Calculated properties

compound & space group & system & method & remark & result & experimental value \\
\hline
MnNbAs$_2$ & P-3m1 & - & DFT-PBE & - & a 3.568 angstrom; c-axis length 6.122 angstrom; density 7.323 g/cc; avg. NN distance r$_{NN}$ 2.530 angstrom; shortest interatomic contact 2.492 angstrom & - \\
potassium iodide (001) surface & Fm-3m & 14.4 Å thick film & DFT-PBE & - & avg. NN distance r$_{NN}$ 3.565 angstrom; slab thickness d between the centres of the outermost atoms 10.87 angstrom; shortest interatomic contact 3.535 angstrom & - \\
Hg$_2$AsI & R3m & isolated sheet, 3-layer slab & PBE+D3(BJ) & - & avg. NN distance r$_{NN}$ 2.692 angstrom; geometric thickness (center to center of the outermost atoms) 19.46 angstrom; avg. interlayer spacing 7.646 angstrom & - \\
Hf$_2$CrN$_3$ (10-10) surface & P-3m1 & 11.0 Å thick film & RPBE & - & WF 3.23 eV & - \\
Ga4As3P & P-43m & neutral P vacancy, 32-atom cell, from the pure elements & PBEsol+D3 & doubtful: it includes the strain energy of another functional's geometry & E$_f$ 3.65 eV & - \\
CdCl2 & R-3m & sheet, 2 layers & SCAN & - & electron band mass 0.41 m₀ & - \\
In$_2$GaAlN$_4$ & I-4 & - & DFT-r2SCAN & - & calculated largest eigenvalue gap in the neighborhood of the Fermi level 1.361 eV; calculated energy gap between occupied and unoccupied states 1.361 eV & - \\
SrCaTe$_2$ & P4/mmm & - & DFT-r2SCAN & - & atomic volume 35.2 A^3/atom & - \\
Ga$_3$AlO$_6$ & R3 & Zn on the Ga site (site 1 of 3), 1 out of 12 & DFT-PBE & - & substitution energy E$_{sub}$ 2.89 eV & - \\
calcite-type cadmium(II) carbonate & - & B on the C site, 12.5% B substitution & PBE+D3(BJ) & - & largest atomic spin magnetic moment 0.202 μB & - \\
Ga$_5$N$_2$As$_3$ & Cm & neutral As vacancy (site 1 of 2), 30-atom supercell & DFT-r2SCAN & doubtful: the moment doesn't fit the electron count, so bands are partly filled on this k-mesh & net spin magnetisation per cell 0.554 μB; largest atomic spin magnetic moment 0.077 μB & - \\
MoGeSi (100) surface & Pmn2$_1$ & 3.4 Å thick film & DFT-r2SCAN & doubtful: it includes the strain energy of another functional's geometry & specific surface energy 1.97 J/m2 & - \\
bismuth arsenide & R3m & - & DFT-PBEsol & - & a 4.183 angstrom; c-axis length 10.77 angstrom; density 8.667 g/cc; avg. NN distance r$_{NN}$ 2.825 angstrom; shortest interatomic contact 2.825 angstrom & - \\
CoNiSnSi & P4mm & - & DFT (LDA) & - & Fermi-surface average of v$_F$ 3.485 10⁵ m/s & - \\
W2S3Se & Cm & sheet, 2 layers & DFT-PBE & - & calculated energy gap 1.34 eV & - \\
InGaAlP$_3$ (010) surface & Cm & 5.9 Å thick film & DFT-PBEsol & - & specific surface energy 0.89 J/m2 & - \\
MgZnO2 & R-3m & N substituting for O, 1 in 14 & DFT-PBE & - & substitution energy E$_{sub}$ 5.15 eV & - \\
MgPb$_2$S$_2$Se & C2/m & neutral Pb vacancy, 30-atom supercell, referenced to the pure elements & PET-MAD-S 1.6 (machine-learned potential) & - & E$_f$ 1.94 eV & - \\
pyrite-type ruthenium(IV) sulfide & - & - & DFT-r2SCAN & - & calculated energy gap 0.88 eV & band gap = 1.25 eV (pyrite, n-type) \\
ScAl$_5$N$_6$ & R32 & C on the N site (site 2 of 3), 8.33% C substitution & DFT-PBE & - & a 5.887 angstrom; c-axis length 12.84 angstrom; ⟨d$_{NN}$⟩ (dopant site, 5-fold coordination) 2.066 angstrom; ΔV$_{atom}$/V$_{atom}$ 1.427 % & - \\
BiSbTe3 & - & Cd substituting for Bi in a sheet, 1 in 4 & DFT-PBE & doubtful & WF 5.18 eV & - \\
BiSb$_3$Te$_6$ & - & neutral Sb vacancy (site 2 of 3) in a sheet, 20-atom supercell & DFT-HSE06 & doubtful & WF 5.36 eV & - \\
WMoO$_6$ & P4cc & Ta on the W site, 1 out of 4 & DFT-PBEsol & - & a 5.329 angstrom; c-axis length 7.921 angstrom; ⟨d$_{NN}$⟩ (dopant site, 5-fold coordination) 1.932 angstrom; ΔV$_{atom}$/V$_{atom}$ 4.379 % & - \\
CoNiCu & - & slab model of the (100) surface, approximately 12 Å in thickness, {0001}-oriented in the parent hexagonal frame, rhodium in place of the outermost cobalt & DFT-PBEsol & - & net magnetization 0.48 μB/atom & - \\